{"formula": "tetragonal AuRh2Ta", "sg": "P4/mmm", "xc": "r2SCAN meta-GGA", "free-carrier plasma frequency [eV]": 2.76, "root-mean-square Fermi velocity [×10⁵ m/s]": 6.21, "product of electrical resistivity ρ and carrier mean free path λ [×10⁻¹⁶ Ω m²]": 46.6, "minimum plasma energy ħω_p [eV]": 2.30, "largest intraband plasma frequency [eV]": 2.96, "ρλ product along the best axis [×10⁻¹⁶ Ω m²]": 41.7}
{"formula": "orthorhombic CuHf2Si4", "sg": "Cmcm", "xc": "r2SCAN meta-GGA", "remark": "metallic, and in good metals electrons carry most of the heat", "electronic thermal conductivity κ_e at 300 K estimated using the Wiedemann-Franz law [W/(m·K)]": 30, "ratio of bulk to shear moduli (K/G)": 1.40, "longitudinal speed of sound [km/s]": 5.80, "transverse elastic wave velocity v_t [km/s]": 3.51, "mean sound speed [km/s]": 3.87, "Debye temperature θ_D [K]": 462, "minimum phonon thermal conductivity [W/(m·K)]": 1.1}
{"formula": "tetragonal CuRb2Cl7", "sg": "I4/mmm", "xc": "r2SCAN+rVV10", "unsigned quadrupole coupling constant (QCC) of Cu [MHz]": 60.5, "highest pure quadrupole resonance frequency of copper [MHz]": 30.2}
{"formula": "tetragonal Bi2Pt7YP2", "sg": "I4/mmm", "xc": "r2SCAN meta-GGA", "yttrium electric field gradient (V_zz) [×10²¹ V/m²]": -1.46, "(V_xx − V_yy)/V_zz at the Y site": 0.00, "bismuth electric field gradient (V_zz) [×10²¹ V/m²]": -27.8, "(V_xx − V_yy)/V_zz at the Bi site": 0.00, "unsigned quadrupole coupling constant (QCC) of Bi [MHz]": 284, "highest pure quadrupole resonance frequency of bismuth [MHz]": 47.3}